Calculated properties

At the B2GP-PLYP-D3(BJ)//ωB97X-D3(BJ) level, the electron-impact fragmentation of GaClBr2 gas into the cation GaClBr⁺ and the atomic anion Br⁻ (remark: not checked against measurements) shows a reaction threshold energy from thermochemistry at 0 K of 8.22 eV.